First-principles data

ErPd₃Ge₂ (C2/m, #12)
functional: DFT-r2SCAN
rigidity modulus: 43 GPa
Young's modulus E: 117 GPa

Ru$_{2}$YSb (Fm$\bar{3}$m), elements: metals
functional: r2SCAN+rVV10
formation energy of the most stable exchange antisite pair: 1.97 eV

Au$_{4}$Nb$_{2}$Ta$_{7}$C$_{6}$(001) surface (P2/m)
functional: DFT-r2SCAN
molecular H$_{2}$O adsorption energy (DFT, r2SCAN): -0.28 eV

Al$_{8}$Pd$_{31}$IrLa$_{4}$Ca$_{4}$ (Pmmm)
functional: DFT-r2SCAN
rigidity modulus: 49 GPa
Young's modulus E: 129 GPa

Al$_{12}$Zn (R$\bar{3}$)
functional: DFT-r2SCAN
calculated energy gap: 0.0 eV

ScGe3 (Cmcm)
functional: DFT-r2SCAN
D$_{calc}$: 5.91 g cm⁻³
energy relative to competing phases: 63 meV/atom
E$_{coh}$: 4.30 eV atom⁻¹
total density of states (TDOS) at E$_{F}$: 0.31 per eV per atom

Co$_{9}$S$_{8}$ (Fm$\bar{3}$m)
functional: r2SCAN+rVV10
magnetization M: 0.0 μB/atom

Sn$_{2}$Ta$_{3}$C$_{2}$ (R$\bar{3}$m)
functional: DFT-r2SCAN
magnetization M: 0.0 μB/atom

Ru$_{2}$Gd$_{2}$O$_{7}$(210) surface (Fd$\bar{3}$m)
functional: DFT-r2SCAN
remark: may be polar
γ$_{surf}$: 1.7 J/m²

Ra$_{5}$PS$_{3}$ (P2/m)
functional: r2SCAN+rVV10
D$_{calc}$: 5.57 g cm⁻³
E$_{coh}$: 4.15 eV atom⁻¹

wurtzite-derived Mg2SbN3 (Cmc21)
functional: DFT-HSE06
calculated energy gap: 2.7 eV

TlCl$_{2}$ (I4$_{1}$/a)
functional: r2SCAN+rVV10
D$_{calc}$: 4.99 g cm⁻³
energy relative to competing phases: 9 meV/atom
E$_{coh}$: 2.68 eV atom⁻¹
expt.: density = 4.64 g/cm³ (scheelite type)